{"compound": "Sc2AuZn", "space_group": "P4/mmm", "method": "r2SCAN", "mean atomic volume [Å³/atom]": 19}
{"compound": "Ag3LiY2Ba2", "space_group": "I4mm, #107", "method": "MACE-MPA-0 (machine-learned potential)", "mean atomic volume [Å³/atom]": 30}